First-principles data

beta-TiPt; EAM (force field) (remark: without LO-TO splitting); highest-frequency Γ mode without LO–TO splitting: 204 cm^-1
InGaScAlO6 (Cm), +2.4% biaxial strain in the (001) plane, other dimensions held; r²SCAN; hole effective mass (harmonic mean over directions): 2.911 m_0